{"compound": "Ba2MgF6 (barium magnesium fluoride)", "space_group": "I4/mmm", "system": "(1 0 0) facet, 6.0 Å film", "method": "DFT-HSE06", "ionization potential (IP) [eV]": 9.17}
{"compound": "barium divanadate (1 1 0) surface", "space_group": "C2/m", "system": "6.2 Å film", "method": "DFT-r2SCAN", "ionization potential (IP) [eV]": 5.62}
{"compound": "SnGe2Se2Te (1 1 0) surface", "space_group": "Cmc21", "system": "17.1 Å film", "method": "HSEsol", "ionization potential (IP) [eV]": 4.71}
{"compound": "MgAgP (magnesium silver phosphide)", "space_group": "F-43m", "system": "(1 1 0) facet, 6.4 Å film", "method": "HSE12s", "ionization potential (IP) [eV]": 4.58}
{"compound": "Ta2RuNiSi2 (tantalum ruthenium nickel silicide)", "space_group": "R3m", "system": "(11-20) facet, 8.1 Å film", "method": "r2SCAN+rVV10", "ionization potential (IP) [eV]": 4.46}
{"compound": "2H delafossite silver aluminium oxide (10-10) surface", "system": "5.0 Å film", "method": "DFT-HSE06", "ionization potential (IP) [eV]": 5.75}
{"compound": "germanium(II) telluride", "system": "Se incorporated on the Te sublattice in a sheet, 11.1% Se", "method": "DFT-r2SCAN", "remark": "doubtful", "ionization potential (IP) [eV]": 5.65}
{"compound": "Hf2ZrS4Se2", "system": "neutral Zr vacancy in a sheet, 36-atom cell", "method": "N12-SX", "remark": "doubtful", "ionization potential (IP) [eV]": 6.74}
{"compound": "MgCd2O3", "space_group": "Cmc21", "system": "(100) surface, 5.3 Å film", "method": "DFT (LDA)", "ionization potential (IP) [eV]": 5.87}
{"compound": "Ca2PbBr6 (calcium lead bromide)", "system": "neutral vacant Br site (next to 1 Ca and 2 Pb) in a sheet, 27-atom cell", "method": "GAM", "remark": "doubtful", "ionization potential (IP) [eV]": 4.74}
{"compound": "Bi3SbS6 (1 0 0) surface", "space_group": "Cmc21", "system": "10.9 Å film", "method": "DFT-r2SCAN", "remark": "doubtful: the cells may differ in a second way, such as a distortion that only some of them made, so their differences needn't come from the stated change", "ionization potential (IP) [eV]": 5.37}
{"compound": "BaTiH4 (barium titanium hydride)", "space_group": "R-3m", "system": "(11-20) facet, 5.2 Å film", "method": "HSE12s", "ionization potential (IP) [eV]": 1.61}